tetragonal BaMnAm2S5 (I4/mcm)
functional: r²SCAN
volume per atom: 23.4 Å³ per atom

monoclinic Hf3As (C2/c)
functional: r²SCAN
(ρλ)_max (worst transport axis): 73.1 ×10⁻¹⁶ Ω m²

rhombohedral CsAg4Mn3Cl12 (R32)
functional: r2SCAN+U+rVV10
(ρλ)_max (worst transport axis): 143 ×10⁻¹⁶ Ω m²
spin polarization P of the electric current: 100 %

tavorite LiFe(PO4)(OH)
functional: r2SCAN+U
antiferromagnetic ordering temperature: 83 K
MFA critical temperature Tc: 196 K
Curie-Weiss temperature θCW: -219 K
magnon bandwidth W: 21 meV
max. magnon speed: 10 km s⁻¹
minimum magnon velocity v_min: 2.0 km s⁻¹